DFT results

- AuTlNSb (R3m, #160), at 3 GPa: DFT-PBEsol density 10.72 g/cc, average distance from each atom to its closest neighbor 2.308 Å, average Sb-site bond length (first coordination sphere) 2.704 Å
- SnSi₄C₃Ge₂ (R3m, #160), at 2 GPa: DFT (LDA) cell length a 3.429 Å, c 43.48 Å, density 4.639 g/cc, average distance from each atom to its closest neighbor 2.006 Å, shortest Si–X distance (X in the first shell) 1.853 Å, longest Si bond length in the first coordination shell 2.310 Å
- NaNO₂ (Imm2, #44), +1.6% uniaxial strain along [001], other dimensions held: DFT-PBEsol lowest q = 0 optical phonon frequency ν_opt (minus sign if imaginary) 126.5 cm^-1, average high-frequency dielectric constant 2.265, polarization-averaged long-wavelength refractive index 1.505; vs measured: unstrained NaNO2 (Imm2): refractive index = 1.411 (single crystal, middle principal value, typical value)
- Sn2Zn3O5 (Imm2): SevenNet-l3i5 (machine-learned potential) ΔHf -1.2 eV per atom
- In₂PbO₄ (Ama2, #40): PET-MAD-S 1.6 (machine-learned potential) volume 18 Å3/atom
- MoVN₂ (P3̄m1, #164): DFT (r2SCAN) (remark: doubtful: the cell's symmetry or starting geometry may have kept it from a lower structure) volume 9 Å3/atom
- Ga₅P₄As (R3m, #160): DFT-PBEsol ΔHf -0.4 eV per atom
- InGaN₂ (R3̄m, #166), -3.6% biaxial strain in the (0001) plane: GFN1-xTB (tight binding) volume 12 Å3/atom